{"formula": "ZrAgZnSn", "sg": "#47", "xc": "DFT (r2SCAN)", "shear modulus [GPa]": 54.1, "E [GPa]": 138, "Poisson ratio": 0.28, "mass density [g/cc]": 8.34, "bulk modulus (K) [GPa]": 103, "elastic anisotropy index Aᵁ": 0.25}
{"formula": "TaWMo₂", "sg": "#44", "xc": "DFT (r2SCAN)", "D(EF) with spin-orbit interaction [per eV per atom]": 0.40}
{"formula": "Pt₃Cu₃Ga₂", "sg": "#47", "xc": "DFT (r2SCAN)", "per-atom electron population of the occupied Ga(4p) states": 2.3, "centre of gravity of the occupied Ga 4p states with respect to the Fermi energy [eV]": -4.96}
{"formula": "MgIn₆WO₁₂", "sg": "#2", "xc": "r²SCAN+U", "computed band gap [eV]": 0.60}